Calculated properties

According to r²SCAN ΔSCF, a Zn atom (neighbours O at 1.91, 1.92, 1.96 and 2.14 Å; nearest metal In at 3.03 Å) in amorphous-phase InGaZnO4 (pristine structure from quench run 1) (remark: not checked against measurements; a learned potential made the glass) has a zinc 2p core-level binding energy minus its mean value in the film without defects of 0.46 eV.